First-principles data

According to r2SCAN+rVV10, Li₂AuBi intermetallic (Cmcm, no. 63) has a rigidity modulus of 16 GPa and a Young's modulus of 41 GPa.

According to DFT-r2SCAN, LaOI (P4/nmm, no. 129) has a rigidity modulus of 17 GPa and a Young's modulus of 41 GPa.

According to DFT-r2SCAN, the titanium chromium silicide TiCrSi (P4/nmm, no. 129) has a rigidity modulus of 63 GPa and a Young's modulus of 162 GPa.

According to DFT-r2SCAN, α-spodumene (LiAlSi₂O₆) has a rigidity modulus of 85.4 GPa and a Young's modulus of 215 GPa. Experimentally, it has a shear modulus of 72 GPa (spodumene, single crystal, 298 K, isotropic average). Experimentally, LiAlSi2O6 (keatite type, P41212) has a Young's modulus of 118 GPa (ceramic).